DFT results

HSE06 hybrid DFT predicts that Ge vacancy in GaGeTe in R-3m has an acceptor level (0/−) above Ev of 0.03 eV, an acceptor level (0/−) below Ec of 0.87 eV, a double acceptor level (−/2−) above Ev of 0.10 eV and a double acceptor level (−/2−) below Ec of 0.80 eV. r²SCAN+rVV10 gives monoclinic CoPtS4 in C2/m, no. 12 a work function of the layer of 6.34 eV, a net moment μ_net of the free-standing layer of 1 μB per formula unit, a monolayer thickness excluding van der Waals radii of 2.54 Å, a lattice strain on going from bulk to free-standing monolayer of -2.1 %, a basal spacing of the crystal of 4.76 Å and a shortest interlayer contact distance d_min of 3.04 Å. r2SCAN meta-GGA gives tetragonal Gd2Cu2In (110) in P4/mbm, no. 127 (Gd-terminated, with 2 In beneath) a work function φ of 3.45 eV. r²SCAN with HSE06 band edges gives a tin-on-calcium antisite in rhombohedral CaSnF6 in R-3, no. 148 (remark: further charges may be stable) a PL band width W(300 K) for hole capture by the 0 state of 0.84 eV. r2SCAN meta-GGA predicts that a dilute Mn impurity in hexagonal WCo3 in P-6m2, no. 187 (remark: it replaces W; Another defect let the crystal relax to a form that is 4 meV per atom lower, so the crystal may be unstable, though in a metal so small a gain may come from the sampling of k-points; with a chemical potential of 0.0 eV for the replaced atom) has an impurity solution energy relative to its pure element of -0.91 eV. r²SCAN with HSE06 band edges predicts that a ruthenium vacancy defect in tetragonal RuGa3 in P4_2/mnm, no. 136 (at the defect's most favorable μ limit) (remark: further charges may be stable) has a formation energy with the Fermi level at midgap of 1.88 eV. r2SCAN meta-GGA predicts that trigonal LiPdGaF6 (10-10) in P-31c, no. 163 (terminated by LiF2 (out of LiGaF4), with GaF2 (out of LiGaF4) and Pd2F4 beneath, from the bulk band edges) has an E_vac − E_VBM of 8.07 eV. r²SCAN with HSE06 band edges gives a substitutional zirconium impurity at the yttrium site in monoclinic Y2Mo4O15 in P2_1/c, no. 14 (at the defect's most favorable μ limit) (remark: further charges may be stable) a formation energy with the Fermi level at midgap of -0.52 eV.